DFT results

[collision-limit rate theory on ωB97M-V//ωB97X-D3(BJ)] the gas-phase protolysis InF3 + CH3CH(CH3)OH → In(CH3CH(CH3)O)F2 + HF (remark: this method missed its lab check on rates; no saddle was found, and the real rate may be far lower; the pair may be trapped as a complex): log10 of an upper bound on the reaction probability per collision (100 °C, high-pressure limit) = -3.1, log10 of an upper bound on the reaction probability per collision (200 °C, high-pressure limit) = -2.8, log10 of an upper bound on the reaction probability per collision (300 °C, high-pressure limit) = -2.6, log10 of an upper bound on the reaction probability per collision (400 °C, high-pressure limit) = -2.5
[collision-limit rate theory on ωB97M-V//ωB97X-D3(BJ)] the gas-phase protolysis ScBr3 + CH3CH2OH → Sc(CH3CH2O)Br2 + HBr (remark: this method missed its lab check on rates; no saddle was found, and the real rate may be far lower; the pair may be trapped as a complex): log10 of an upper bound on the reaction probability per collision (100 °C, high-pressure limit) = -1.0, log10 of an upper bound on the reaction probability per collision (200 °C, high-pressure limit) = -1.0, log10 of an upper bound on the reaction probability per collision (300 °C, high-pressure limit) = -0.9, log10 of an upper bound on the reaction probability per collision (400 °C, high-pressure limit) = -0.9
[collision-limit rate theory on ωB97M-V//ωB97X-D3(BJ)] the gas-phase ligand exchange TaH3Cl2 + BH3 → TaH4Cl + BH2Cl (remark: not checked against measurements; no saddle was found, and the real rate may be far lower; the pair may be trapped as a complex): log10 of an upper bound on the reaction probability per collision (100 °C, high-pressure limit) = -13.7, log10 of an upper bound on the reaction probability per collision (200 °C, high-pressure limit) = -10.6, log10 of an upper bound on the reaction probability per collision (300 °C, high-pressure limit) = -8.6, log10 of an upper bound on the reaction probability per collision (400 °C, high-pressure limit) = -7.2
[collision-limit rate theory on ωB97M-V//ωB97X-D3(BJ)] gas-phase reaction Rh(acac)(cod) + H2O2 → Rh(OOH)(cod) + acacH, Hacac: acetylacetone (enol), acac: acetylacetonate, cod: 1,5-cyclooctadiene (remark: this method missed its lab check on rates; no saddle was found, and the real rate may be far lower; a second search found a slower path, over a saddle): log10 of an upper bound on the reaction probability per collision (100 °C, high-pressure limit) = -12.5, log10 of an upper bound on the reaction probability per collision (200 °C, high-pressure limit) = -9.6, log10 of an upper bound on the reaction probability per collision (300 °C, high-pressure limit) = -7.6, log10 of an upper bound on the reaction probability per collision (400 °C, high-pressure limit) = -6.3
[collision-limit rate theory on ωB97M-V//ωB97X-D3(BJ)] gas-phase ligand exchange between Zr(CH3)F3 and Al(CH3)3 to form Zr(CH3)2F2 and Al(CH3)2F (remark: not checked against measurements; no saddle was found, and the real rate may be far lower; the pair may be trapped as a complex): log10 of an upper bound on the reaction probability per collision (100 °C, high-pressure limit) = -2.6, log10 of an upper bound on the reaction probability per collision (200 °C, high-pressure limit) = -1.8, log10 of an upper bound on the reaction probability per collision (300 °C, high-pressure limit) = -1.3, log10 of an upper bound on the reaction probability per collision (400 °C, high-pressure limit) = -1.0
[collision-limit rate theory on ωB97M-V//ωB97X-D3(BJ)] homogeneous gas-phase protolytic reaction between VCl4 and HCOOH producing V(HCOO)Cl3 and HCl (remark: this method missed its lab check on rates; no saddle was found, and the real rate may be far lower; a second search found a slower path, over a saddle): log10 of an upper bound on the reaction probability per collision (100 °C, high-pressure limit) = -3.1, log10 of an upper bound on the reaction probability per collision (200 °C, high-pressure limit) = -2.6, log10 of an upper bound on the reaction probability per collision (300 °C, high-pressure limit) = -2.2, log10 of an upper bound on the reaction probability per collision (400 °C, high-pressure limit) = -1.9
[collision-limit rate theory on ωB97M-V//ωB97X-D3(BJ)] the gas-phase ligand exchange ScCp2Cl + Zn(C2H5)2 → Sc(C2H5)Cp2 + Zn(C2H5)Cl (remark: not checked against measurements; no saddle was found, and the real rate may be far lower): log10 of an upper bound on the reaction probability per collision (100 °C, high-pressure limit) = -9.1, log10 of an upper bound on the reaction probability per collision (200 °C, high-pressure limit) = -7.4, log10 of an upper bound on the reaction probability per collision (300 °C, high-pressure limit) = -6.2, log10 of an upper bound on the reaction probability per collision (400 °C, high-pressure limit) = -5.4
[collision-limit rate theory on ωB97M-V//ωB97X-D3(BJ)] homogeneous gas-phase protolytic reaction between RhH2Cl and H2 producing RhH3 and HCl (remark: this method missed its lab check on rates; no saddle was found, and the real rate may be far lower): log10 of an upper bound on the reaction probability per collision (100 °C, high-pressure limit) = -3.5, log10 of an upper bound on the reaction probability per collision (200 °C, high-pressure limit) = -2.8, log10 of an upper bound on the reaction probability per collision (300 °C, high-pressure limit) = -2.4, log10 of an upper bound on the reaction probability per collision (400 °C, high-pressure limit) = -2.1